crystal	symmetry	system	functional	remark	result
GeSiN2O	Pc, no. 7	Se_O (next to 1 Ge and 1 Si), 1 in 8	r²SCAN	doubtful: the cell isn't fully relaxed	energy of substitution 5.3 eV
CsLiCl2	P4/nmm	(100) surface, 12.1 Å film	HSE	-	E_vac − E_VBM 7.1 eV
(11-20)-oriented BaMgPdAl surface	R3m, no. 160	11.2 Å film	DFT-LDA	-	density of states within about 0.2 eV of the Fermi energy 0.789 states/eV per atom
Ti3CuAl2	P2/m, no. 10	Mn_Cu, 1 in 4	r²SCAN	-	energy of substitution 0.5 eV
(1 0 0)-oriented RuRh3 surface	I4/mmm, no. 139	7.5 Å film	PET-OMat-S (machine-learned potential)	-	surface energy γ 2.6 J m⁻²
(0001)-oriented Mg3Zr4 surface	P63/m, no. 176	5.0 Å film	HSE	doubtful: it includes the strain energy of another functional's geometry	surface energy γ 1.2 J m⁻²
Y3Sc2InN6	Cmmm	-	SevenNet-0 (machine-learned potential)	-	compression modulus 177 GPa
(1 1 0)-oriented NiAsO4 surface	I41md, no. 109	13.2 Å film	GAM	-	net spin moment 0.2 μB/atom